Computed values

Within r²SCAN+rVV10, perovskite SrTiO3 ((111) film at +2% biaxial strain, space group Cc, pseudocubic axes a ≤ b ≤ c) (remark: not checked against measurements; functionals give different space groups) is found to have a lattice constant a of 3.935 Å, a lattice constant b of 3.938 Å, a lattice constant c of 3.938 Å, a volume per formula unit of 60.99 Å³, a mean bond angle at the anions that join octahedra of 171.9 degrees and a largest deviation of a cell angle from 90° of 1.1 degrees.